rev-vdW-DF2 predicts that CHOH* on Ni(111) has a shortest bond from adsorbate C to surface Ni of 1.92 Å, a shortest bond from adsorbate H to surface Ni of 1.68 Å, a C-H bond length within the adsorbate of 1.19 Å, a C-O bond length within the adsorbate of 1.36 Å and a O-H bond length within the adsorbate of 0.98 Å.